compound  system  theory  remark  adsorption energy prior to reaction (negative values indicate binding) [eV]  energy of the separated products relative to the separated reactants [eV]  ΔE_rxn (separated reactants → separated products, best site found) [eV]  pre-desorption reaction energy E_rxn (vs. separated reactants) [eV]  energy cost of releasing the product molecule from the surface into the gas phase [eV]
SiO2(101) (α-cristobalite, 4.9 single silanols/nm²)  reaction O-Zr(NMe2)3* + H2 → O-ZrH(NMe2)2* + HNMe2 (co-reactant's ligand exchange; following O-H* + Zr(NMe2)4 → O-Zr(NMe2)3* + HNMe2; the grafted Zr is bonded to one O and one OH of the surface), 1.63 nm² cell  RPBE//r²SCAN+rVV10  not checked against measurements; the starting surface has a lower form  0.04  0.50  0.33  0.20  0.30